Computed values

Sr5Tl3 [Fmmm, #69], gallium atom occupying a thallium lattice site (10-fold site), 1 out of 12 by GGA-PBEsol → substitution energy 0.4 eV
D022 TaPd3 [I4/mmm], Al substituting for Ta, 1 in 9 by HSE → substitution energy -0.5 eV
KAgF6 [R-3m, #166], gold atom occupying a silver lattice site, 1 out of 4 by PBEsol+D3(BJ) (remark: doubtful: it includes the strain energy of another functional's geometry) → substitution energy -1.3 eV
NaScP2S6 [Fdd2], Mg substituting for Sc, 1 in 4 by HSE (remark: doubtful: it includes the strain energy of another functional's geometry) → substitution energy 3.8 eV